According to LDA, ordered Mg0.25Zn0.75InAsSe (R3m) (remark: doubtful: it includes the strain energy of another functional's geometry) has a formation energy of -0.4 eV per atom.
According to GGA-PBEsol, the (110) surface of ScIrCoIn (F-43m) (4.4 Å film) has a net magnetic moment of 0.2 μB per atom.
According to LDA, a neutral La vacancy in La2SeF2Cl2 (R-3m) (28-atom cell) (remark: doubtful: the cell, or its vacuum, may be too small for this result) has a net spin moment of the cell of 1 μB and a largest spin moment on one atom of 0.677 μB.
At the HSE level, a film, in (100) orientation, of SrCuZnGe2 (approximately 9 Å thick, indexed in the ordered unit cell, with In on the outermost Zn sites) shows a density of states within about 0.2 eV of the Fermi level of 0.336 states/eV per atom.
According to PBEsol+DMFT, Co4Ni(001) (C2/m) (10.5 Å thick film) has a calculated band gap of 0.0 eV.
At the r²SCAN level, an O_N center (next to 2 Al and 2 Ga) in Ga2Al2NP3 (Pm) (1/4 substitution) shows a substitution energy of -1.7 eV.
According to MS-B86bl, TiSn3S2Se6 (Cm) (remark: doubtful: it includes the strain energy of another functional's geometry) has a formation energy of -0.5 eV per atom.
According to r²SCAN, a Ba_Sr center in SrRuIr2Ga4 (R-3m) (1/4 substitution) has a substitution energy of 0.4 eV.
According to GGA-PBEsol, Zn substituting for V in scheelite-type ScVO4 (I41/a) (1 in 4) has a net spin moment of the cell of 3 μB and a largest spin moment on one atom of 0.464 μB.
According to r²SCAN, a neutral Ge_Ag center in Y2AgGe2 (P4/mbm) (supercell of 30 atoms) has a mean outward shift of the defect site's first shell of neighbours of 0.057 Å and a largest shift of a host atom of 0.177 Å.
According to HSE, a Ni_Zn center (site 3 of 3) in Ca2Zn4AlGe3 (P-4m2) (1/16 substitution) has a density of states within about 0.4 eV of the Fermi level of 0.169 states/eV per atom.
According to GGA-PBEsol, TaPd7 (C2/m) has a density of states within about 0.4 eV of the Fermi level of 0.629 states/eV per atom.